Simulation summary

r2SCAN+rVV10//rev-vdW-DF2 run on CH3C(CH2)OH adsorbed on the Al/Rh-terminated RhAl(110) surface (remark: the same calculation in rev-vdW-DF2 missed its lab check on binding energies) finished: ΔG_ads (harmonic approximation, 200 °C, 10 Pa) = 0.06 eV, ΔG_ads (harmonic approximation, 300 °C, 10 Pa) = 0.33 eV, ΔG_ads (harmonic approximation, 400 °C, 10 Pa) = 0.60 eV
r2SCAN+rVV10//rev-vdW-DF2 run on Al(CH3)Cl2 adsorbed on the Al/Ir-terminated IrAl(110) surface (remark: the same calculation in rev-vdW-DF2 missed its lab check on binding energies) finished: ΔG_ads (harmonic approximation, 200 °C, 10 Pa) = -0.82 eV, ΔG_ads (harmonic approximation, 300 °C, 10 Pa) = -0.55 eV, ΔG_ads (harmonic approximation, 400 °C, 10 Pa) = -0.29 eV
optB88-vdW//rev-vdW-DF2 run on CH2CH2CH2CH2CH2CH2 ring adsorbed on Mo(110) (remark: the same calculation in rev-vdW-DF2 missed its lab check on binding energies) finished: ΔG_ads (harmonic approximation, 200 °C, 10 Pa) = 0.34 eV, ΔG_ads (harmonic approximation, 300 °C, 10 Pa) = 0.56 eV, ΔG_ads (harmonic approximation, 400 °C, 10 Pa) = 0.78 eV
optB88-vdW//rev-vdW-DF2 run on CO2 adsorbed on Pt(111) (remark: the same calculation in rev-vdW-DF2 missed its lab check on binding energies) finished: ΔG_ads (harmonic approximation, 200 °C, 10 Pa) = 0.72 eV, ΔG_ads (harmonic approximation, 300 °C, 10 Pa) = 0.91 eV, ΔG_ads (harmonic approximation, 400 °C, 10 Pa) = 1.09 eV
rev-vdW-DF2 run on Rh(MeCp)(chd) adsorbed on Rh(211), chd: 1,3-cyclohexadiene (remark: this method missed its lab check on binding energies) finished: ΔG_ads (harmonic approximation, 200 °C, 10 Pa) = -1.76 eV, ΔG_ads (harmonic approximation, 300 °C, 10 Pa) = -1.45 eV, ΔG_ads (harmonic approximation, 400 °C, 10 Pa) = -1.15 eV
optB88-vdW//rev-vdW-DF2 run on NO on N-terminated ε-TaN(10-11) (remark: the same calculation in rev-vdW-DF2 missed its lab check on binding energies) finished: ΔG_ads (harmonic approximation, 200 °C, 10 Pa) = -3.19 eV, ΔG_ads (harmonic approximation, 300 °C, 10 Pa) = -2.93 eV, ΔG_ads (harmonic approximation, 400 °C, 10 Pa) = -2.67 eV
RPBE//rev-vdW-DF2 run on SiO* on Si-terminated PtSi(011) (setting with b < a < c) (remark: the same calculation in rev-vdW-DF2 missed its lab check on binding energies) finished: ΔG_ads (harmonic approximation, 200 °C, 10 Pa) = -0.77 eV, ΔG_ads (harmonic approximation, 300 °C, 10 Pa) = -0.52 eV, ΔG_ads (harmonic approximation, 400 °C, 10 Pa) = -0.27 eV
optB88-vdW//rev-vdW-DF2 run on CH2CH2CH2CHCH ring adsorbed on Ru(10-11) (remark: the same calculation in rev-vdW-DF2 missed its lab check on binding energies) finished: ΔG_ads (harmonic approximation, 200 °C, 10 Pa) = -0.40 eV, ΔG_ads (harmonic approximation, 300 °C, 10 Pa) = -0.12 eV, ΔG_ads (harmonic approximation, 400 °C, 10 Pa) = 0.15 eV
rev-vdW-DF2 run on CpH adsorbed on Hf/N-terminated HfN(100) (remark: this method missed its lab check on binding energies; the program warned about an electronic state) finished: ΔG_ads (harmonic approximation, 200 °C, 10 Pa) = -0.41 eV, ΔG_ads (harmonic approximation, 300 °C, 10 Pa) = -0.13 eV, ΔG_ads (harmonic approximation, 400 °C, 10 Pa) = 0.15 eV
optB88-vdW//rev-vdW-DF2 run on HCHO on the silicon-terminated (021) surface of C49-phase TiSi2 (lattice parameters a < c < b) (remark: the same calculation in rev-vdW-DF2 missed its lab check on binding energies; the surface itself rearranges) finished: ΔG_ads (harmonic approximation, 200 °C, 10 Pa) = -0.60 eV, ΔG_ads (harmonic approximation, 300 °C, 10 Pa) = -0.34 eV, ΔG_ads (harmonic approximation, 400 °C, 10 Pa) = -0.07 eV
optB88-vdW//rev-vdW-DF2 run on cyclo[CH(SiH3)CHCHCHCH] adsorbed on Si-terminated TaSi2(10-12) (remark: the same calculation in rev-vdW-DF2 missed its lab check on binding energies; an adsorbed state has a lower form, perhaps behind a barrier; some starts fell apart, so it may be short-lived) finished: ΔG_ads (harmonic approximation, 200 °C, 10 Pa) = 0.32 eV, ΔG_ads (harmonic approximation, 300 °C, 10 Pa) = 0.61 eV, ΔG_ads (harmonic approximation, 400 °C, 10 Pa) = 0.90 eV
r2SCAN+rVV10//rev-vdW-DF2 run on SiBr3Cl on Si-terminated tetragonal MoSi2(112) (remark: the same calculation in rev-vdW-DF2 missed its lab check on binding energies) finished: ΔG_ads (harmonic approximation, 200 °C, 10 Pa) = 0.76 eV, ΔG_ads (harmonic approximation, 300 °C, 10 Pa) = 1.02 eV, ΔG_ads (harmonic approximation, 400 °C, 10 Pa) = 1.27 eV
r2SCAN+rVV10//rev-vdW-DF2 run on CH3CHO adsorbed on the Co/Si-terminated CoSi2(110) surface (remark: the same calculation in rev-vdW-DF2 missed its lab check on binding energies) finished: ΔG_ads (harmonic approximation, 200 °C, 10 Pa) = -0.56 eV, ΔG_ads (harmonic approximation, 300 °C, 10 Pa) = -0.28 eV, ΔG_ads (harmonic approximation, 400 °C, 10 Pa) = -0.01 eV
r2SCAN+rVV10//rev-vdW-DF2 run on C(CHCH3)CHCHCHCH ring adsorbed on Ir(111) (remark: the same calculation in rev-vdW-DF2 missed its lab check on binding energies) finished: ΔG_ads (harmonic approximation, 200 °C, 10 Pa) = -2.73 eV, ΔG_ads (harmonic approximation, 300 °C, 10 Pa) = -2.41 eV, ΔG_ads (harmonic approximation, 400 °C, 10 Pa) = -2.09 eV
rev-vdW-DF2 run on SiClI3* on the Si-terminated RhSi(011) surface (MnP structure type, axes b < a < c) (remark: this method missed its lab check on binding energies; some starts fell apart, so it may be short-lived) finished: ΔG_ads (harmonic approximation, 200 °C, 10 Pa) = 0.36 eV, ΔG_ads (harmonic approximation, 300 °C, 10 Pa) = 0.62 eV, ΔG_ads (harmonic approximation, 400 °C, 10 Pa) = 0.88 eV
optB88-vdW//rev-vdW-DF2 run on HCN_ads on tungsten (110) (remark: the same calculation in rev-vdW-DF2 missed its lab check on binding energies) finished: ΔG_ads (harmonic approximation, 200 °C, 10 Pa) = -2.18 eV, ΔG_ads (harmonic approximation, 300 °C, 10 Pa) = -1.92 eV, ΔG_ads (harmonic approximation, 400 °C, 10 Pa) = -1.66 eV